Computed values

HISS predicts that a film with its surfaces parallel to the (10-10) planes of Hf₃RhCo₂Al₃ intermetallic (film thickness ~12 Å, plane indexed on the ordered lattice) has an E_vac − EF of 4.10 eV.

HSE06 hybrid DFT gives Ca₄Bi₄O₈ICl₃ in Cm, #8 a calculated energy band gap of 4.40 eV.

r2SCAN meta-GGA predicts that an Al-for-Zn substitution (Al_Zn) in strontium zinc phosphide SrZn₂P₂ in P-3m1, #164 (site fraction 1/12) has an energy of substitution of 0.34 eV.

DFT-LDA predicts that a Li-for-Fe substitution (Li_Fe) in α-FeSi₂ (site fraction 1/8) has a density of states within about 0.4 eV of the Fermi energy of 0.368 states/eV per atom.

HSE06+D3 predicts that a free-standing 2D crystal of ordered MoS₁.₅Se₀.₅ in Pmc2₁, #26 (3-layer) (remark: doubtful) has an electron affinity χ of 4.93 eV.

r²SCAN+SOC predicts that neutral antisite Rh on the Zn sublattice (Rh_Zn) in rhodium zinc boride Rh₂ZnB in P2₁/m, #11 (32 atoms per supercell, pure elements as reference) (remark: doubtful: it includes the strain energy of another functional's geometry) has a defect formation enthalpy ΔHf of 1.44 eV.

r2SCAN meta-GGA gives the (010) facet of ScAuSnS₂Se in Cmcm, #63 (thickness t = 7.0 Å) a calculated minimum vertical band gap of 2.167 eV.

mBEEF predicts that an I-for-Se substitution (I_Se) in scandium selenide ScSe in P-6m2, #187 (site fraction 1/18) has a density of states within about 0.4 eV of the Fermi energy of 0.979 states/eV per atom.

GGA-PBEsol predicts that Rb₂In₂As₂O in C2/m, #12 has an effective mass of electrons of 0.13 m_e.

HISS predicts that the (100) facet of YFe₂BSi in I4mm, #107 (thickness t = 3.7 Å) (remark: doubtful) has an E_vac − EF of 3.30 eV.

PET-OMat-S (machine-learned potential) predicts that the potassium rubidium cadmium phosphide K₂Rb₂CdP₂ in R3m, #160 has a formation enthalpy of -0.34 eV atom⁻¹.

vdW-DF-cx gives a neutral Ba vacancy (V_Ba) (site 2 of 2) in barium titanium lead oxide Ba₃Ti₂PbO₉ in P-3m1, #164 (30 atoms per supercell, pure elements as reference) (remark: doubtful: it includes the strain energy of another functional's geometry) a defect formation enthalpy ΔHf of 9.80 eV.

HSE12s gives the (001) facet of potassium cadmium tin sulfide K₂CdSnS₄ in I-42m, #121 (thickness t = 13.4 Å) a calculated energy band gap of 1.13 eV. Measurements on bulk K2CdSnS4 (monoclinic) find a band gap of 2.2 eV.

DD-RSH-CAM gives an Ag-for-Cd substitution (Ag_Cd) (site 2 of 2) in cadmium zinc sulfide CdZn₂S₃ in Cm, #8 (site fraction 1/6) (remark: doubtful) a total spin magnetic moment of the cell of 1 Bohr magnetons.

HSEsol predicts that the (110) facet of hafnium titanium carbide HfTi₂C₃ in I4/mmm, #139 (thickness t = 13.3 Å) (remark: doubtful: it includes the strain energy of another functional's geometry) has a surface energy γ of 1.87 J/m^2.

HISS+SOC predicts that the (11-20) surface of CsBr3 in R-3m (9.6 Å film) (remark: doubtful: it includes the strain energy of another functional's geometry) has a surface energy γ of 0.07 J/m^2.

HSEsol predicts that the (11-20) facet of GaAl₃BAs₅ in R3m, #160 (thickness t = 7.8 Å) has an ionization potential of 5.64 eV.

DFT-LDA gives the (100) facet of Ca₂Pb intermetallic in Pnma, #62 (thickness t = 7.4 Å) an electron affinity χ of 2.78 eV.

HSE06+D3 gives a free-standing 2D crystal of zirconium sulfide ZrS₂ in R-3m, #166 (4-layer) an electron affinity χ of 5.24 eV.

HSE06 hybrid DFT predicts that a neutral H interstitial in Pb8S5Se3 in P-1 (32-atom cell) has a calculated largest spacing between adjacent energy levels near the Fermi level of 0.613 eV and a calculated gap between the highest occupied and lowest unoccupied levels of 0.000 eV.

AM05 gives a neutral interstitial Kr atom (Krᵢ) in orthorhombic perovskite CsPbCl₃ (40 atoms per supercell, pure elements as reference) (remark: doubtful: it includes the strain energy of another functional's geometry) a defect formation enthalpy ΔHf of 0.95 eV.

GGA-PBEsol predicts that a neutral Al vacancy (next to 12 Al) in TiAl7 in Fm-3m (32-atom cell, Al-rich) has a defect formation enthalpy ΔHf of 0.11 eV.

r2SCAN meta-GGA gives an Al-for-Si substitution (Al_Si) in Hg₄SiSe₆ in Cc, #9 (site fraction 1/4) (remark: doubtful: a missing or small moment may come from starting with too little spin, or none) a calculated gap between the highest occupied and lowest unoccupied levels of 0.000 eV.

HSE06 hybrid DFT gives a neutral In vacancy (V_In) (4-fold site) in scandium indium sulfide ScIn₂S₄ in Imma, #74 (calculated in a cell of 28 atoms) a density of states within about 0.4 eV of the Fermi energy of 0.158 states/eV per atom.

r2SCAN meta-GGA gives an As-for-Se substitution (As_Se) in HgGa₂S₂Se₂ in C2, #5 (10% As-doped) a total spin magnetic moment of the cell of 1 Bohr magnetons and a largest local spin magnetic moment μ_spin of 0.415 Bohr magnetons.

DFT-LDA predicts that a P-for-As substitution (P_As) (site 1 of 3) in In₈N₃As₅ in Pmm2, #25 (site fraction 1/10) (remark: doubtful: it includes the strain energy of another functional's geometry) has an energy of substitution of 0.02 eV.

GGA-PBEsol predicts that the molybdenum carbide Mo₆C₅ in C2/m, #12 has a volume of 11.0 A^3/atom.

WC gives Li substituting for V in Ta2VO6 in P42/mnm (1 in 4) (remark: not the ground state) a total spin magnetic moment of the cell of 8 Bohr magnetons and a largest local spin magnetic moment μ_spin of 2.192 Bohr magnetons.

SCAN+rVV10 predicts that Y₆SiC₂I₆ in C2/m, #12 (remark: doubtful: it includes the strain energy of another functional's geometry) has an energy of mixing ΔE_mix (reference states: Y₂CI₂ and Y₂SiI₂, both in space group R-3m) of 25.11 meV/atom.

r²SCAN+SOC predicts that a neutral As vacancy (V_As) (8-fold site) in Ca₆As₃O₂ in I4/mmm, #139 (33 atoms per supercell, pure elements as reference) (remark: doubtful: it includes the strain energy of another functional's geometry) has a defect formation enthalpy ΔHf of 1.30 eV.

r²SCAN+SOC predicts that the (100) surface of SrPtGa3 in I4mm (13.1 Å film) has an E_vac − EF of 3.80 eV.

HSE06 hybrid DFT gives the (11-20) facet of lanthanum nickel titanium oxide La₂NiTiO₆ in R-3, #148 (thickness t = 5.6 Å) (remark: not the ground state) a net magnetization of 0.20 Bohr magnetons per atom.